First-principles data

Al1 Cu1 Ga1 Mn1 in #47; r2SCAN; absorption of a small sphere in water (400 to 700 nm) 17 μm²/μm³; absorption of a small sphere in water (700 to 1350 nm) 6.8 μm²/μm³
Ba1 Ir1 K2 O5 in #71; r2SCAN shifted to the HSE06 gap; refractive index at 589 nm (along a) 3.30; refractive index at 589 nm (along b) 2.76; refractive index at 589 nm (along c) 2.37